Calculated properties

crystal & symmetry & method & ΔEf [eV per atom] & measured \\
\hline
HfTa2AlB4 & P63/mmc & r2SCAN & -0.79 & - \\
Li3GeS & R-3m & r²SCAN+rVV10 & -0.99 & - \\
CaNaHO & Pm & r²SCAN+rVV10 & -1.77 & - \\
ScI & P4/nmm & r²SCAN+rVV10 & -0.89 & - \\
Li2AgSb & F-43m & r²SCAN+rVV10 & -0.49 & - \\
TiMgN2 & Pmc21 & r2SCAN & -1.52 & - \\
Si3O6S & P21 & r2SCAN & -2.70 & - \\
cubic Rb2Se & - & r2SCAN & -1.26 & - \\
Ga2SeS & R3m & HSE06+D3 & -0.71 & - \\
YSiBO5 & P3121 & r2SCAN & -3.21 & - \\
Ba2SrH4(CN2) & P4/mbm & r2SCAN & -0.74 & - \\
Sc2Zr3Hg4B8 & R-3m & r2SCAN & -0.76 & - \\
WV2 & Cmme & r2SCAN & -0.02 & - \\
SrCs2I4 & Pbca & r2SCAN & -1.86 & - \\
SnS & P21/m & HSE06+D3 & -0.52 & SnS (Pnma): formation enthalpy -100 kJ/mol (298 K) \\
Y4Be3O9 & R3 & r2SCAN & -3.37 & - \\